First-principles data

## Ir₂AuSi₂ (I4/mmm)
r2SCAN+SOC results
remark: doubtful: it includes the strain energy of another functional's geometry
formation enthalpy: -0.49 eV atom⁻¹